1. V2WMoS8 (Pmm2), biaxially strained by +0.8% in the (010) plane: PBE+D3(BJ) (remark: doubtful) DOS within ~0.4 eV of EF 0.457 states/eV per atom
2. rhombohedral Sb: DFT (PBE) (remark: doubtful) DOS within ~0.4 eV of EF 0.179 states/eV per atom
3. NbV3Se8 (C2/m): DFT-LDA DOS within ~0.4 eV of EF 0.676 states/eV per atom, spin polarization ratio near the Fermi energy 20.84 %, maximum local spin moment 1.004 μB
4. Ag2V3S6Te (P-62m): r2SCAN meta-GGA DOS within ~0.4 eV of EF 0.429 states/eV per atom